gaseous B(SiH3)2, name: bis(silyl)boron | r²SCAN-D4//ωB97X-D3(BJ) (remark: not checked against measurements) | first vertical ionization energy 7.65 eV | adiabatic ionization potential 7.44 eV | E(neutral) − E(anion) with both at the neutral equilibrium geometry 1.40 eV | adiabatic electron affinity E$_{ea}$ 1.79 eV | vertical detachment energy of the anion 2.01 eV
gaseous i-C3F7CN, name: heptafluoroisobutyronitrile | ωB97M-V//ωB97X-D3(BJ) | first vertical ionization energy 13.27 eV
gaseous As(OEt), name: ethoxoarsenic | CCSD(T)//ωB97X-D3(BJ) (remark: not checked against measurements) | first vertical ionization energy 8.11 eV | adiabatic ionization potential 7.84 eV | E(neutral) − E(anion) with both at the neutral equilibrium geometry 0.74 eV | adiabatic electron affinity E$_{ea}$ 0.87 eV | vertical detachment energy of the anion 0.95 eV
gaseous ReI, name: rhenium monoiodide | r²SCAN-D4//ωB97X-D3(BJ) (remark: not checked against measurements; a ground state's spin is unsure) | first vertical ionization energy 7.60 eV | adiabatic ionization potential 7.45 eV | adiabatic electron affinity E$_{ea}$ 1.66 eV
gaseous AsHMe2, name: dimethylarsine | r²SCAN-D4//ωB97X-D3(BJ) (remark: this method's mean absolute error is over its lab check's limit) | first vertical ionization energy 8.97 eV
gaseous AlF2Cl, name: chlorodifluoroaluminium | PBE0-D3(BJ)//ωB97X-D3(BJ) | first vertical ionization energy 12.69 eV | adiabatic ionization potential 12.16 eV
gaseous SiH(SiH3)2, name: hydridobis(silyl)silicon | ωB97M-V//ωB97X-D3(BJ) (remark: not checked against measurements) | first vertical ionization energy 7.88 eV | E(neutral) − E(anion) with both at the neutral equilibrium geometry 1.47 eV | adiabatic electron affinity E$_{ea}$ 2.24 eV | vertical detachment energy of the anion 2.95 eV
gaseous CCl2, name: dichloromethylene | CCSD(T)//ωB97X-D3(BJ) | first vertical ionization energy 10.03 eV | adiabatic ionization potential 9.24 eV | adiabatic electron affinity E$_{ea}$ 1.56 eV